Task: estimate the AM05 result for Mn2NiPd3Ge3 (Amm2, no. 38) (remark: doubtful: the cell and its end members may not have kept one structure).
Answer: energy of mixing from MnPdGe and NiPdGe in the P-62m structure 29.11 meV/atom